First-principles data

Crystal	Symmetry	Functional	Remark	Formation energy per atom [eV per atom]
Cu3In2Sn	Amm2	BEEF-vdW	doubtful: it includes the strain energy of another functional's geometry	0.16
Hf3Pd	Pm-3n	r2SCAN	-	-0.26
V2S5 (vanadium pentasulfide)	P21/m	r2SCAN+D3(BJ)	-	-0.70
Ti2Mn2Ir2GaAl	P-4m2	PET-OMat-S (machine-learned potential)	-	-0.64
Sc4Pd2AgIn	R-3m	PBEsol	-	-0.62
Cu2AuSn	P4/mmm	rVV10	doubtful: it includes the strain energy of another functional's geometry	0.08
ZrNbSi2P2	P4mm	PET-OMAD-S (machine-learned potential)	-	-0.86
Ba5Sn	P4/mmm	TPSS	doubtful: it includes the strain energy of another functional's geometry	-0.22